DFT results

Formula; Space group; System; Functional; Quadrupole coupling constant C_Q(²⁷Al) [MHz]; Quadrupole asymmetry parameter; Voronoi spin population of the atom [electrons]; N_s↑ − N_s↓ in the atom's PAW sphere [electrons]; l = 1 component of the spin population in the atom's PAW sphere [electrons]; d-projected spin magnetization within the atom's PAW sphere [electrons]
aluminum nitride (AlN); -; substitutional Ca impurity at the Al site adjacent to a substitutional Hf impurity at the Al site (Ca_Al–Hf_Al), charge -1, spin 1/2, about C1 symmetry, nucleus: Al with 4 N at 1.81 to 1.90 Å, 3.29 Å from the atom with the most spin; HSE; -4.09; 0.70; 0.008; 0.004; 0.003; 0.001
α-alumina; R-3c, no. 167; substitutional Y impurity at the Al site adjacent to a substitutional Y impurity at the Al site (Y_Al–Y_Al), charge -1, spin 1/2, about C1 symmetry, nucleus: Al with 6 O at 1.81 to 1.99 Å, 4.73 Å from the atom with the most spin; HSE; -5.03; 0.43; 0.008; 0.005; 0.003; 0.001